Simulation summary

With DD-r2SCANH+SOC, we obtain for rhombohedral Sc$_{2}$PbHfO$_{6}$ (R3) (at the lattice parameters of Sc$_{2}$PbTiO$_{6}$) a calculated direct band gap of 4.728 eV.
With SOGGA, we obtain for In2BP3 (I-4m2) (-1.5% uniaxial strain along [001]) (remark: doubtful: the gap is so narrow that the bands may be crossed or inverted) a calculated direct band gap of 0.198 eV.
Calculations on Cs4H3F (I4/mmm) with DFT-r2SCAN yield a calculated direct band gap of 2.776 eV.
With DFT-PBEsol, we obtain for orthorhombic barium zincate (Cmcm) (under biaxial strain of +2% in the (010) plane, other dimensions fixed) a calculated direct band gap of 2.127 eV.